Calculated properties

AlP:S (F-43m, N_S = 3.8×10²⁰ cm⁻³, 1.56% of P sites), regularly spaced neutral dopants, constrained to the pristine r2SCAN cell, no SO coupling; LAK on r²SCAN geometries (remark: not checked against measurements); doping-induced shift of the lowest level of the split conduction band edge -0.080 eV; fraction of conduction-band-edge spectral weight in the lowest of the split levels 32 %; shift of the second-lowest split CBM level upon doping -0.003 eV; fraction of conduction-band-edge spectral weight in the second lowest of the split levels 67 %
BP (F-43m) with O on 3.12% of the P sites (1.3×10²¹ cm⁻³), periodic array of neutral dopants, at the undoped r2SCAN lattice, site symmetry 3m, no spin-orbit coupling; HSE06 on r²SCAN geometries (remark: not checked against measurements); ΔE on doping of the lowest split CBM level (minority spin) -0.118 eV; spectral wt. (lowest CB-edge sublevel, minority spin) 51 %; doping-induced shift of the second-lowest level of the split conduction band edge (minority spin) 0.193 eV; spectral weight of the second-lowest-energy component of the split conduction band minimum in the minority-spin channel 33 %; shift on doping of the third-lowest level of the split conduction band edge (minority spin) 0.549 eV; SW of the third-lowest conduction-band-edge sublevel, minority spin 13 %
2H-MoS<sub>2</sub> (P63/mmc) with a substitutional Br_S density of 5.8×10²⁰ cm⁻³ (1.56% of the S sublattice), bulk van der Waals crystal, ordered neutral dopants, lattice fixed at undoped-host r2SCAN+rVV10 values, m (Cs) site, without spin-orbit coupling; LAK on r²SCAN+rVV10 geometries (remark: not checked against measurements; another form is close in energy, and other methods may prefer it); doping-induced shift of the lowest sublevel of the split conduction band edge (majority spin) -0.474 eV; spectral weight of the lowest majority-spin level of the split conduction band minimum 10 %; doping-induced shift of the second-lowest majority-spin CBM sublevel -0.056 eV; percentage spectral weight of the second-lowest split CBM level, majority-spin channel 53 %; shift on doping of the third-lowest level of the split conduction band edge (majority spin) 0.068 eV; percentage spectral weight of the third-lowest split CBM level, majority-spin channel 32 %